Q: What does DFT (r2SCAN) give for In1 Li1 Mg2 (No. 63)?
A: The formation energy is -0.20 eV/atom.